Computed values

## CaMgSi₂O₆ in the amorphous state, reaction Si-O + HF → Si-F + H-O of one molecule with one Si-O bond, attack at the Si of one SiO4 unit, 1.65 Å bond taken as typical, leaving O shared by 2 Si with a bridging angle of 121°
transition-state theory on r²SCAN+rVV10 results
remark: not checked against measurements; a learned potential made the glass; other bonds change too; may be several orders of magnitude too high; the search is unsure in glasses with a metal; rough, as the saddle's unstable mode wasn't resolved; no tunnelling or back reaction
log10 per-bond rate (s⁻¹, equilibrated with 1 bar of gas, 25 °C): -18.5